Computed values

compound & symmetry & case & theory & remark & result \\
\hline
rutile VO₂ & - & (110) surface plane, 6.4 Å film & PBEsol+DMFT & - & largest lasting moment of a d shell in the paramagnet 0.749 μB; largest instantaneous moment of a d shell 1.632 μB; mass enhancement of the quasiparticles 2.431 \\
AlB2-type CrB₂ & - & Sb_Cr, 1 in 8 & PBEsol+DMFT & - & largest lasting moment of a d shell in the paramagnet 1.837 μB; largest instantaneous moment of a d shell 2.573 μB \\
orthorhombic CrCo₅ & Amm2 & - & PBEsol+DMFT & - & largest lasting moment of a d shell in the paramagnet 0.458 μB; largest instantaneous moment of a d shell 2.048 μB; mass enhancement of the quasiparticles 1.687 \\
orthorhombic Ru₄CoNi₃ & Imm2 & - & PBEsol+DMFT & - & largest lasting moment of a d shell in the paramagnet 0.562 μB; largest instantaneous moment of a d shell 1.614 μB; mass enhancement of the quasiparticles 1.522 \\
monoclinic Sr₂RuZnO₆ & C2/m & K_Sr, 1 in 8 & PBEsol+DMFT & - & largest lasting moment of a d shell in the paramagnet 1.504 μB; largest instantaneous moment of a d shell 2.127 μB \\
hexagonal Ti₂PtAl₃ & P6₃/mmc & (101̄0) surface plane, 8.9 Å film & PBEsol+DMFT & - & largest lasting moment of a d shell in the paramagnet 0.420 μB; largest instantaneous moment of a d shell 1.692 μB; mass enhancement of the quasiparticles 1.334 \\
monoclinic YFeF₆ & C2/m & (100) surface plane, 13.1 Å film & PBEsol+DMFT & - & largest lasting moment of a d shell in the paramagnet 4.818 μB; largest instantaneous moment of a d shell 4.835 μB \\
monoclinic CoSeBr & C2/m & - & PBEsol+DMFT & - & largest lasting moment of a d shell in the paramagnet 0.044 μB; largest instantaneous moment of a d shell 1.336 μB \\
tetragonal Pt₄Ni₄Ga & I4/mmm & (110) surface plane, 11.1 Å film & PBEsol+DMFT & - & largest lasting moment of a d shell in the paramagnet 0.504 μB; largest instantaneous moment of a d shell 1.053 μB; mass enhancement of the quasiparticles 1.884 \\
orthorhombic Mn₂PtNi₉ & Cmmm & - & PBEsol+DMFT & - & largest lasting moment of a d shell in the paramagnet 3.566 μB; largest instantaneous moment of a d shell 3.721 μB \\
Mg2InCr3S8 & R-3m & Zn substituting for Cr, 1 in 6 & PBEsol+DMFT & not the ground state & largest lasting moment of a d shell in the paramagnet 3.136 μB; largest instantaneous moment of a d shell 3.341 μB \\
tetragonal CoNi₂Sb & P4/mmm & Sn_Sb, 25% Sn & PBEsol+DMFT & - & largest lasting moment of a d shell in the paramagnet 0.397 μB; largest instantaneous moment of a d shell 1.442 μB \\